DFT results

Calculations on sodium carbide (NaC) (Immm, No. 71) with DD-r2SCANH yield a computed minimum direct band gap of 6.677 eV. Calculations on bcc molybdenum (+0.8% biaxial strain in the (110) plane) with PET-OMAD-S (machine-learned potential) yield a strain energy of 2.277 meV atom⁻¹ and a mean in-plane stress (negative in compression) of 2.869 GPa. Calculations on SrAlGaPo4 (I222) with r2SCAN yield a crystallographic density Dx of 6.668 g cm⁻³, an average nearest-neighbor distance of 2.862 Å, a lattice parameter a of 6.906 Å, a unit-cell edge length b of 8.553 Å, a unit cell dimension c of 8.603 Å and an average nearest-neighbor distance around Al (CN = 4) of 2.738 Å. Calculations on BaAuZn2Ga (Imm2) (at 2 GPa) with MACE-MPA-0 (machine-learned potential) yield a lowest q = 0 optical phonon frequency ν_opt (minus sign if imaginary) of 27.24 cm-1.